compound & space group & system & experimental value & method & surface energy σ [J/m^2] \\
\hline
orthorhombic tridymite (SiO2) & C222_1, orthorhombic & (110) surface plane, 4.4 Å film & SiO2 (phase not stated): mean surface energy = 0.2577 J/m² (powder, filler surface in air, sum of dispersion and polar components, gravimetric wetting measurement) & MACE-MPA-0 (machine-learned potential) & 0.57 \\